First-principles data

gaseous Ru(CO), name: carbonylruthenium | CCSD(T)//ωB97X-D3(BJ) (remark: not checked against measurements) | vertical IP: 7.70 eV | IE_ad: 7.53 eV | E(neutral) − E(anion) with both at the neutral equilibrium geometry: 1.21 eV
gaseous ZnMe2(NH3), name: amminedimethylzinc | CCSD(T)//ωB97X-D3(BJ) (remark: not checked against measurements) | vertical IP: 8.67 eV | IE_ad: 7.76 eV
gaseous RuF2Cl, name: chlorodifluororuthenium | CCSD(T)//ωB97X-D3(BJ) (remark: not checked against measurements) | vertical IP: 10.35 eV | E(neutral) − E(anion) with both at the neutral equilibrium geometry: 2.75 eV | adiabatic EA: 3.26 eV | vertical electron detachment energy of the anion: 4.03 eV
gaseous CHF2CHF2, name: 1,1,2,2-tetrafluoroethane | PBE0-D3(BJ)//ωB97X-D3(BJ) | vertical IP: 12.46 eV | IE_ad: 11.25 eV
gaseous Nb(NEt2)2, name: bis(diethylamido)niobium | B2GP-PLYP-D3(BJ)//ωB97X-D3(BJ) (remark: not checked against measurements) | vertical IP: 5.74 eV | adiabatic ionization energy (AIE) including structural rearrangement of the cation: 5.36 eV
gaseous InCl2(OPh), name: dichloro(phenoxo)indium | r2SCAN-D4//ωB97X-D3(BJ) (remark: not checked against measurements) | vertical IP: 8.32 eV | IE_ad: 7.83 eV | E(neutral) − E(anion) with both at the neutral equilibrium geometry: 1.17 eV | adiabatic EA: 2.64 eV | vertical electron detachment energy of the anion: 3.41 eV
gaseous NbO2Br, name: bromodioxoniobium | PBE0-D3(BJ)//ωB97X-D3(BJ) (remark: not checked against measurements) | vertical IP: 10.82 eV | IE_ad: 10.48 eV | E(neutral) − E(anion) with both at the neutral equilibrium geometry: 2.29 eV | adiabatic EA: 2.46 eV | vertical electron detachment energy of the anion: 2.64 eV
gaseous Si(CH2tBu)Cl3, name: trichloro(neopentyl)silane | B2GP-PLYP-D3(BJ)//ωB97X-D3(BJ) (remark: not checked against measurements) | vertical IP: 10.58 eV | IE_ad: 9.75 eV | vertical electron detachment energy of the anion: 2.47 eV
gaseous Al(GeH3)Cl2, name: dichloro(germyl)aluminium | PBE0-D3(BJ)//ωB97X-D3(BJ) (remark: not checked against measurements) | vertical IP: 10.17 eV | IE_ad: 9.29 eV | E(neutral) − E(anion) with both at the neutral equilibrium geometry: 0.35 eV | adiabatic EA: 1.37 eV | vertical electron detachment energy of the anion: 2.33 eV
gaseous GeH2, name: germylene | B2GP-PLYP-D3(BJ)//ωB97X-D3(BJ) | vertical IP: 9.43 eV
gaseous Sc(SiH3)Cl2, name: dichloro(silyl)scandium | ωB97M-V//ωB97X-D3(BJ) (remark: not checked against measurements) | vertical IP: 9.34 eV | E(neutral) − E(anion) with both at the neutral equilibrium geometry: 1.65 eV | adiabatic EA: 1.99 eV | vertical electron detachment energy of the anion: 2.24 eV
gaseous ZrMeCl2, name: dichloro(methyl)zirconium | PBE0-D3(BJ)//ωB97X-D3(BJ) (remark: not checked against measurements) | vertical IP: 7.61 eV | IE_ad: 7.25 eV | E(neutral) − E(anion) with both at the neutral equilibrium geometry: 0.87 eV